Calculated properties

We ran HSE06 on r2SCAN geometries on an O atom (bonded to 3 In and 1 Zn; to 2 In and 2 Zn without the defect; 3.41 Å from the defect) at interstitial H (charge -1; as a hydroxyl; nearest metals Zn at 2.3 Å, Zn at 2.6 Å, In at 2.7 Å, In at 2.7 Å and In at 3.0 Å) in amorphous In-Zn oxide (In:Zn = 5:1) (remark: such values missed their lab check; a learned potential made the glass; it may ionize in a larger cell; metals trap two of the electrons, and in HSE06 such forms are almost never as stable as charge +1; includes a lasting rearrangement of the glass) and found that its quadrupole coupling C_Q of ¹⁷O is 3.77 MHz.